Computed values

ReUB4 (Cmmm, #65), (010)-oriented surface, d_slab = 13.9 Å / PBEsol / density of states within about 0.2 eV of the Fermi level 0.695 states/eV per atom
AuSb (Fm-3m, #225), (110)-oriented surface, d_slab = 10.0 Å / HSE06 / density of states within about 0.2 eV of the Fermi level 0.559 states/eV per atom
GaCu4Pt (P-3m1, #164), (11-20)-oriented surface, d_slab = 8.3 Å / SG4 / density of states within about 0.2 eV of the Fermi level 0.351 states/eV per atom
Pd5Rh (P4/mmm, #123) / LDA / density of states within about 0.2 eV of the Fermi level 2.029 states/eV per atom